Computed values

crystal; space group; case; method; remark; result
Pt3Al; P4/mbm; Sb substituting for Al, 1 in 8; r2SCAN; doubtful: the cells may differ in a second way, such as a distortion that only some of them made, so their differences needn't come from the stated change; mean distance from the doped site to its 10 nearest neighbours 2.786 Å
La5Ga2; C2/c; In substituting for Ga, 1 in 8; r2SCAN; -; "mean distance from the doped site to its 10 nearest neighbours 3.443 Å; change in volume per atom 1.409 %"
φ-AgIn2; I4/mcm, No. 140; Cd at the Ag position (CdAg), 12.5% Cd substitution; r2SCAN; -; "mean distance from the doped site to its 10 nearest neighbours 3.004 Å; change in volume per atom 1.249 %"
orthorhombic Mg5PdZn2; Fmmm, No. 69; Cu at the Pd position (CuPd), on 1 of 4 sublattice sites; PBEsol; -; "mean distance from the doped site to its 10 nearest neighbours 2.904 Å; change in volume per atom 0.226 %"
trigonal Pt2Ge; P31m, No. 157; Sb at the Pt position (SbPt) (10-fold site), on 1 of 18 sublattice sites; r2SCAN; -; "mean distance from the doped site to its 10 nearest neighbours 2.959 Å; change in volume per atom 5.814 %"
triclinic BaCuP2O7; P-1, No. 2; Lu at the Ba position (LuBa), on 1 of 4 sublattice sites; r2SCAN; -; "mean distance from the doped site to its 10 nearest neighbours 2.691 Å; change in volume per atom 0.259 %"
tetragonal Pt2Si; I4/mmm, No. 139; Co at the Pt position (CoPt), on 1 of 16 sublattice sites; r2SCAN; -; "mean distance from the doped site to its 10 nearest neighbours 2.635 Å; change in volume per atom -1.718 %"